Calculated properties

SnInTe (0001) surface in R-3m, rhombohedral | DFT (r2SCAN) | specific surface energy: 0.0 J m-2
Hf3TaGaSi in C2, (111) surface | DFT (r2SCAN) | specific surface energy: 2.3 J m-2
CdAgTeI (11-21) surface in P3m1, trigonal | r2SCAN+rVV10 | specific surface energy: 0.3 J m-2
Zn2SnTe4 in Pmn21, (211) surface | r2SCAN+rVV10 | specific surface energy: 0.4 J m-2
ZrNb3Fe6Ga2 in P3m1, (01-12) surface | DFT (r2SCAN) | specific surface energy: 2.4 J m-2
TiCrAs in P-62m, (0001) surface | DFT (r2SCAN) | specific surface energy: 1.6 J m-2
AlRe3 (210) surface in Pm-3n, cubic | DFT-PBEsol | specific surface energy: 2.6 J m-2
Ti5FeSb3 in P63/mcm, (10-10) surface | DFT (r2SCAN) | specific surface energy: 1.1 J m-2
Ti4CrMnInAl in R3m, (01-15) surface | DFT (r2SCAN) | specific surface energy: 2.0 J m-2
TaTi5C5 (101) surface in C2/m, monoclinic | DFT (r2SCAN) | specific surface energy: 1.9 J m-2
IrMn22B6 (111) surface in Fm-3m, cubic | DFT (r2SCAN) | specific surface energy: 1.9 J m-2
LiLuN3O9Cl (121) surface in P1, triclinic | DFT (r2SCAN) (remark: perhaps lowered by a distortion) | specific surface energy: 0.1 J m-2
Mn2C (210) surface in Pnnm, orthorhombic | DFT (r2SCAN) | specific surface energy: 2.1 J m-2
Zn2CdTeSe2 (33-1) surface in Cc, monoclinic | r2SCAN+rVV10 | specific surface energy: 0.4 J m-2
Re3HSe4 (001) surface in P-1, triclinic | r2SCAN+rVV10 | specific surface energy: 0.2 J m-2
FeCr2P3 (031) surface in Pnma, orthorhombic | DFT (r2SCAN) | specific surface energy: 1.5 J m-2